First-principles data

HfNbO6Pb2 in P4/mmm by TPSS => electronic density of states near the Fermi level (within about 0.2 eV) 0.382 states/eV per atom
Hf2N3V in P-3m1 by WC (remark: doubtful) => electronic density of states near the Fermi level (within about 0.2 eV) 0.490 states/eV per atom
CrN4NbTa2 in P3m1, ε_biax = +2.4% in the (0001) plane by AM05 (remark: doubtful) => electronic density of states near the Fermi level (within about 0.2 eV) 0.486 states/eV per atom, strain energy per atom 13.53 meV per atom, average of the two in-plane principal stresses (tension taken as positive) 6.968 GPa
Ga2TeSe in Cm, +3% shear strain between [100] and [010] by DFT (LDA) => electronic density of states near the Fermi level (within about 0.2 eV) 0.018 states/eV per atom, strain energy per atom 1.775 meV per atom, stress in shear 0.715 GPa
TiTaNbN3 in Imm2 by DFT-PBEsol => electronic density of states near the Fermi level (within about 0.2 eV) 0.403 states/eV per atom
Al2C2Ti3Y3 in P4mm by DFT (LDA) => electronic density of states near the Fermi level (within about 0.2 eV) 0.711 states/eV per atom
C15 Be2Ta, at p = 12 GPa by r2SCAN+SOC => electronic density of states near the Fermi level (within about 0.2 eV) 0.532 states/eV per atom
CrB-type AlHf in Cmcm, at p = 5 GPa by DFT-PBE => electronic density of states near the Fermi level (within about 0.2 eV) 0.539 states/eV per atom, Fermi velocity averaged over the Fermi surface 4.977 10⁵ m/s
rock salt vanadium carbide by SCAN => electronic density of states near the Fermi level (within about 0.2 eV) 0.535 states/eV per atom, Fermi velocity averaged over the Fermi surface 4.915 10⁵ m/s
CuNiTi in I4mm, under uniaxial strain of +2% in the [110] direction by vdW-DF2 => electronic density of states near the Fermi level (within about 0.2 eV) 0.537 states/eV per atom, Fermi velocity averaged over the Fermi surface 3.302 10⁵ m/s, strain energy per atom 3.744 meV per atom, applied uniaxial stress (σ > 0 for tension) 4.441 GPa
CrN3Ti2 in P-3m1, +6.75% [1-100]/[0001] shear strain by DFT-PBEsol => electronic density of states near the Fermi level (within about 0.2 eV) 0.469 states/eV per atom, spin polarization P close to the Fermi level 11.90 %, highest spin moment of any atom 2.056 Bohr magnetons, strain energy per atom 25.99 meV per atom, stress in shear 13.32 GPa
Al3Mn in Pm-3m by BLYP => electronic density of states near the Fermi level (within about 0.2 eV) 0.605 states/eV per atom, Fermi velocity averaged over the Fermi surface 4.140 10⁵ m/s, spin polarization P close to the Fermi level -28.69 %, highest spin moment of any atom 2.254 Bohr magnetons